Computed values

[HSE12s] rhombohedral Zr₂InN(112̄0) surface in R3̄m, No. 166, 9.8 Å film (remark: doubtful: it includes the strain energy of another functional's geometry): E_surf = 1.67 J/m^2